Calculated properties

Task: estimate the r2SCAN result for an O atom (bonded to 1 In, 1 Ga and 1 Zn; 3.23 Å from the defect) at an O vacancy (charge +2; the missing O was bonded to 3 In; nearest metals In at 2.1 Å, In at 2.2 Å, In at 2.2 Å, Zn at 3.0 Å and In at 3.2 Å) in amorphous InGaZnO4 (remark: not checked against measurements; a learned potential made the glass; without the cell's charged background, about 0.2 eV higher per unit of positive charge; with the core hole its sign may differ).
Answer: initial-state oxygen 1s core-electron binding energy minus its mean value in the film without defects 0.12 eV and initial-state O 1s core-level shift (CLS) from the same atom's binding energy in the pristine structure 0.12 eV